Computed values

formula, system, theory, remark, result
gas-phase reaction SiH4 + H2S → SiH3(SH) + H2, -, CCSD(T)//PBE0-D3(BJ), not checked against measurements; the barrier from the reactants' complex may be much higher, "activation enthalpy at 298 K (one step, from separated reactants) 211.6 kJ/mol"
formation of MoI3 and HI from MoI4 and a free H atom via gas-phase abstraction, -, r²SCAN-D4//ωB97X-D3(BJ), the same calculation in ωB97M-V missed its lab check on activation energies; a lower saddle may exist, "activation enthalpy at 298 K (from separated reactants, quartet path) -58.5 kJ/mol"
the gas-phase reaction BMe2(iBu) → BHMe2 + Me2C=CH2, -, r²SCAN-D4//ωB97M-V, the same calculation in ωB97M-V missed its lab check; the saddle lies below the separated products, activation enthalpy at 298 K (one step) 108.2 kJ/mol
formation of PtCl(CO)2 and HCl from PtCl2(CO)2 and a free H atom via gas-phase abstraction, -, PBE0-D3(BJ)//ωB97X-D3(BJ), the same calculation in ωB97M-V missed its lab check on activation energies; strong spin-orbit coupling is left out, "activation enthalpy at 298 K (from separated reactants, doublet path) -48.0 kJ/mol"
gas-phase reaction Si(CH3)3(NHSi(CH3)3) + Si(NH2)(OSiH3)3 → Si(CH3)3(NHSi(OSiH3)3) + Si(CH3)3(NH2), second reactant: a molecular model of an amino group on oxide; surface modeled: silicon oxynitride, ωB97M-V//ωB97X-D3(BJ), not checked against measurements, "activation enthalpy at 298 K (from separated reactants, singlet path) 127.4 kJ/mol"
gas-phase reaction SnCl3(NEtMe) → SnHCl3 + MeN=CHMe, -, CCSD(T)//PBE0-D3(BJ), not checked against measurements, activation enthalpy at 298 K (one step) 225.3 kJ/mol
gas-phase reaction AlMe2(nPr) → AlHMe2 + propene, -, CCSD(T)//PBE0-D3(BJ), the same calculation in ωB97M-V missed its lab check, activation enthalpy at 298 K (one step) 119.5 kJ/mol
gas-phase reaction Sc(iPr-amd)3 + H2O → Sc(OH)(iPr-amd)2 + HiPr-amd, "iPr-amd: N,N'-diisopropylacetamidinato", PBE0-D3(BJ)//ωB97M-V, not checked against measurements; the saddle lies below the separated products; the reactants first form a complex; the barrier from the reactants' complex may be much higher, "activation enthalpy at 298 K (one step, from separated reactants) -15.8 kJ/mol"
the gas-phase reaction Ti(N(CH3)2)3Cp → Ti(CH3NCH2)(N(CH3)2)Cp + HN(CH3)2, -, RPBE//PBE0-D3(BJ), the same calculation in ωB97M-V missed its lab check on main-group barriers, activation enthalpy at 298 K (one step) 111.4 kJ/mol
the gas-phase reaction Mo(CH2CHCH2)4 → Mo(CH2CHCH2)2 + CH2CHCH2CH2CHCH2, -, optB88-vdW//PBE0-D3(BJ), the same calculation in ωB97M-V missed its lab check on main-group barriers; the saddle lies below the separated products; the products need a change of spin, activation enthalpy at 298 K (one step) 125.5 kJ/mol
gas-phase reaction ZnH(OiPr) → Zn + iPrOH, -, ωB97M-V//PBE0-D3(BJ), not checked against measurements, activation enthalpy at 298 K (one step) 272.4 kJ/mol; Gibbs energy of activation at 298 K and 1 bar (one step) 268 kJ/mol; Gibbs energy of activation at 500 K and 1 bar (one step) 265 kJ/mol; Gibbs energy of activation at 700 K and 1 bar (one step) 262 kJ/mol
gas-phase abstraction Rh(EtCp)(chd) + H → Rh(cyclo[C(CHCH3)CHCHCHCH])(chd) + H2, "chd: 1,3-cyclohexadiene", ωB97M-V//ωB97X-D3(BJ), this method missed its lab check on activation energies, "activation enthalpy at 298 K (from separated reactants, doublet path) 17.9 kJ/mol"
gas-phase reaction Ti(CH3CH(CH3)O)4 → TiH(CH3CH(CH3)O)3 + CH3C(CH3)O, -, ωB97M-V//PBE0-D3(BJ), this method missed its lab check on main-group barriers; the saddle lies below the separated products, activation enthalpy at 298 K (one step) 185.0 kJ/mol
gas-phase reaction SiH(NMe2)3 + HF → SiHF(NMe2)2 + HNMe2, -, ωB97M(2)//PBE0-D3(BJ), not checked against measurements; the barrier from the reactants' complex may be much higher, "activation enthalpy at 298 K (one step, from separated reactants) 4.0 kJ/mol"
bimolecular abstraction CuI + SiH3 → Cu + SiH3I in the gas phase, -, PW6B95-D3(BJ)//ωB97X-D3(BJ), the same calculation in ωB97M-V missed its lab check on activation energies; the saddle lies below the separated products, "activation enthalpy at 298 K (from separated reactants, doublet path) -56.7 kJ/mol"
gas-phase reaction Rh(hfac)3 + H2 → RhH(hfac)2 + Hhfac, hfac: hexafluoroacetylacetonato, ωB97M(2)//PBE0-D3(BJ), not checked against measurements; oxidative addition wasn't searched, "activation enthalpy at 298 K (one step, from separated reactants) 158.5 kJ/mol"
the gas-phase reaction CrO2(OiPr)2 → CrO2(OH)(OiPr) + propene, -, ωB97M(2)//PBE0-D3(BJ), not checked against measurements, activation enthalpy at 298 K (one step) 222.8 kJ/mol
gas-phase reaction MoO2Br2 + SiH3OH → MoO(OSiH3)(OH)Br2, "second reactant: a molecular model of a lone silanol, in its smallest model; surface modeled: silica", ωB97M-V//ωB97X-D3(BJ), not checked against measurements, "activation enthalpy at 298 K (from separated reactants, singlet path) 66.4 kJ/mol"
gas-phase reaction TaCl4(OiPr) → TaCl4(OH) + propene, -, ωB97M(2)//PBE0-D3(BJ), not checked against measurements, activation enthalpy at 298 K (one step) 147.9 kJ/mol
gas-phase reaction PbH4 → PbH2 + H2, -, CCSD(T)//PBE0-D3(BJ), not checked against measurements, activation enthalpy at 298 K (one step) 160.4 kJ/mol
gas-phase reaction W(OEt)5 → WH(OEt)4 + MeCHO, -, ωB97M-V//PBE0-D3(BJ), not checked against measurements; the saddle lies below the separated products, activation enthalpy at 298 K (one step) 162.4 kJ/mol; Gibbs energy of activation at 298 K and 1 bar (one step) 165 kJ/mol; Gibbs energy of activation at 500 K and 1 bar (one step) 166 kJ/mol; Gibbs energy of activation at 700 K and 1 bar (one step) 166 kJ/mol
gas-phase reaction W(NEt2)6 → W(NHEt)(NEt2)5 + C2H4, -, r²SCAN-D4//PBE0-D3(BJ), not checked against measurements, activation enthalpy at 298 K (one step) 259.5 kJ/mol
gas-phase reaction Al(dmap)Cl2 → AlHCl2 + CH3N(CH3)CH2C(CH3)O, dmap: 1-dimethylamino-2-propoxide, r²SCAN+rVV10//PBE0-D3(BJ), the same calculation in ωB97M-V missed its lab check on main-group barriers; the saddle lies below the separated products, activation enthalpy at 298 K (one step) 232.6 kJ/mol
gas-phase silyl group transfer between NbCl5 and SiH2Cl2 producing Nb(SiHCl2)Cl4 and HCl, -, CCSD(T)//ωB97X-D3(BJ), "not checked against measurements; its basis overbinds saddles with such heavy atoms, so the barrier is probably too low", "activation enthalpy at 298 K (from separated reactants, singlet path) 125.6 kJ/mol"
gas-phase reaction Ru(dmpd)2 + Si(OH)4 → Ru(OSi(OH)3)(dmpd) + Hdmpd, "second reactant: a molecular model of a silanol, in a model with no Si-H; surface modeled: silica; Hdmpd: 2,4-dimethyl-1,3-pentadiene, dmpd: 2,4-dimethylpentadienyl", r²SCAN-D4//ωB97X-D3(BJ), "not checked against measurements; the saddle lies below the separated products; part of the path wasn't followed, so the barrier may be higher", "activation enthalpy at 298 K (from separated reactants, singlet path) 28.9 kJ/mol"
gas-phase reaction Sn(acac)2 + H2O → Sn(OH)(acac) + Hacac, acac: acetylacetonato, CCSD(T)//PBE0-D3(BJ), not checked against measurements; the barrier from the reactants' complex may be much higher, "activation enthalpy at 298 K (one step, from separated reactants) 66.2 kJ/mol"
gas-phase reaction ScEt3 + NH3 → ScEt2(NH2) + C2H6, -, r²SCAN-D4//PBE0-D3(BJ), not checked against measurements; the reactants first form a complex; the barrier from the reactants' complex may be much higher, "activation enthalpy at 298 K (one step, from separated reactants) -54.7 kJ/mol"
gas-phase reaction AsMe3 + H2O → AsMe2(OH) + CH4, -, ωB97M-V//PBE0-D3(BJ), not checked against measurements; the barrier from the reactants' complex may be much higher, "activation enthalpy at 298 K (one step, from separated reactants) 249.5 kJ/mol; Gibbs energy of activation at 298 K and 1 bar (one step, from separated reactants) 290 kJ/mol; Gibbs energy of activation at 500 K and 1 bar (one step, from separated reactants) 319 kJ/mol; Gibbs energy of activation at 700 K and 1 bar (one step, from separated reactants) 346 kJ/mol"
gas-phase reaction HfH4 + H2S → HfH3(SH) + H2, -, CCSD(T)//PBE0-D3(BJ), not checked against measurements; the reactants first form a complex; the barrier from the reactants' complex may be much higher, "activation enthalpy at 298 K (one step, from separated reactants) -23.6 kJ/mol"
the gas-phase reaction Hf(CH3O)(MeCp)2(CH3) + cyclo[NHSiH2NHSiH2] → Hf(cyclo[NSiH2NHSiH2])(CH3O)(MeCp)(CH3) + MeCpH, second reactant: a molecular model of a silazane ring of two Si; surface modeled: silicon nitride; MeCpH: 1-methylcyclopentadiene, PBE0-D3(BJ)//ωB97X-D3(BJ), not checked against measurements; a structure keeps a stray imaginary mode, "activation enthalpy at 298 K (from separated reactants, singlet path) 94.1 kJ/mol"
the gas-phase abstraction Ru(cymene)(tmm) + CH3 → Ru(cyclo[C(C(CH3)2)CHCHC(CH3)CHCH])(tmm) + CH4, "cymene: p-cymene, tmm: trimethylenemethane", ωB97M-V//ωB97X-D3(BJ), this method missed its lab check on activation energies, "activation enthalpy at 298 K (from separated reactants, doublet path) 32.2 kJ/mol"
gas-phase reaction Mo(O)HCl2 → MoOCl + HCl, -, ωB97M-V//PBE0-D3(BJ), "not checked against measurements; the saddle lies below the separated products; unsure, as CCSD(T) disagrees; the products need a change of spin", activation enthalpy at 298 K (one step) 207.2 kJ/mol; Gibbs energy of activation at 298 K and 1 bar (one step) 203 kJ/mol; Gibbs energy of activation at 500 K and 1 bar (one step) 201 kJ/mol; Gibbs energy of activation at 700 K and 1 bar (one step) 200 kJ/mol